First-principles data

amorphous Ga-Zn oxide (Ga:Zn = 2:1), O atom (bonded to 3 Ga and 1 Zn at 1.88 to 2.14 Å), defect-free, quenched sample 4 | HSE06 on r2SCAN geometries (remark: such values missed their lab check; a learned potential made the glass) | ¹⁷O QCC (C_Q) 2.63 MHz